Calculated properties

compound & symmetry & system & method & result \\
\hline
Y$_4$AgZn & P4/mmm & - & HSE06 hybrid DFT & mean density of states in a window of roughly ±0.2 eV centred on E$_F$ 0.766 states/eV per atom; G$_H$ 34.07 GPa; modulus of elasticity (Hill average) 83.98 GPa; elastic stiffness constant C$_{11}$ 94.02 GPa; elastic stiffness constant C$_{12}$ 30.60 GPa; elastic stiffness constant C$_{13}$ 33.86 GPa \\
Nb$_2$ZnGa$_5$ & Cmmm & - & HSE06 hybrid DFT & mean density of states in a window of roughly ±0.2 eV centred on E$_F$ 0.234 states/eV per atom \\
Ag$_2$CdVTe$_4$ & I$\bar{4}$2m & -1.5% strain along [001], no Poisson relaxation & HSE06 hybrid DFT & mean density of states in a window of roughly ±0.2 eV centred on E$_F$ 0.283 states/eV per atom; spin polarization near E$_F$ 63.73 %; highest spin moment of any atom 1.985 μB; strain energy 1.192 meV/atom; axial stress under uniaxial loading (tensile positive) -0.789 GPa \\
TiV5C3 & R3 & - & HSE06 hybrid DFT & mean density of states in a window of roughly ±0.2 eV centred on E$_F$ 0.370 states/eV per atom \\
Zr$_2$PdAu$_3$ & P4mm & - & r²SCAN+SOC & mean density of states in a window of roughly ±0.2 eV centred on E$_F$ 0.356 states/eV per atom \\
NbTaB2 & Pmc21 & - & HSE06 hybrid DFT & mean density of states in a window of roughly ±0.2 eV centred on E$_F$ 0.164 states/eV per atom \\
SrZn$_2$PtGe & I4mm & keeping the SrMg$_2$PtGe lattice & r2SCAN meta-GGA & mean density of states in a window of roughly ±0.2 eV centred on E$_F$ 0.458 states/eV per atom; free-carrier plasma energy averaged over all directions 4.727 eV; unscreened plasma energy in the basal plane 4.067 eV; bare c-axis plasma frequency ω$_p$,c 5.828 eV; orientation-averaged ρλ product 15.68 10⁻¹⁶ Ω m²; resistivity–mean free path product in the basal plane 18.85 10⁻¹⁶ Ω m² \\
CuAl & Pm-3m & +0.8% biaxial strain in the (001) plane & rSCAN & mean density of states in a window of roughly ±0.2 eV centred on E$_F$ 0.281 states/eV per atom; average Fermi velocity 9.007 10⁵ m/s \\